| Crystal | Space group | Case | Method | Remark | Highest zone-center phonon frequency [cm-1] |
|---|---|---|---|---|---|
| FrYSe2 | R-3m | uniaxial [11-20] strain of +1.6% | PET-MAD-S 1.6 (machine-learned potential) | without LO-TO splitting | 186 |
| TiTaCo2Si2 | Amm2 | biaxially strained by -3.6% in the (010) plane, cell otherwise fixed | PET-OMat-S (machine-learned potential) | without LO-TO splitting | 454 |
| Rb2ZnSiTe4 | I-42m | - | HSE06 hybrid DFT | without LO-TO splitting | 366 |
| LaCuSn | P6_3mc | - | r2SCAN meta-GGA | doubtful: this method may have relaxed the cell to another structure than the given one; without LO-TO splitting | 185 |
| indium arsenate | I4_1/a | lattice parameters set to BiAsO4 values | GGA-PBEsol | without LO-TO splitting | 678 |
| BaSrB2Se5 | P1 | - | r2SCAN meta-GGA | without LO-TO splitting | 804 |
| Nb2AgC | P6_3/mmc | - | GGA-PBEsol | without LO-TO splitting | 673 |
| Sr3PdAs4 | Immm | - | HSE12s | without LO-TO splitting | 249 |
| In3Al2As4Sb | R3m | - | r2SCAN meta-GGA | without LO-TO splitting | 359 |
| Pb2Ge3 | C2/m | - | PET-OMAD-S (machine-learned potential) | without LO-TO splitting | 245 |
| Ga2Al2As3P | Cmm2 | - | r2SCAN meta-GGA | without LO-TO splitting | 409 |
| CdGaAsSe | R3m | - | r2SCAN meta-GGA | without LO-TO splitting | 245 |
| HfTiGe2C4 | P3m1 | - | r²SCAN+D3(BJ) | without LO-TO splitting | 765 |
| Zn3Se2Te | Imm2 | - | SevenNet-0 (machine-learned potential) | without LO-TO splitting | 187 |
| Mg2CuGaS4 | I-42m | - | r2SCAN meta-GGA | without LO-TO splitting | 377 |
| YScB4 | P6/mmm | - | HSE06 hybrid DFT | without LO-TO splitting | 770 |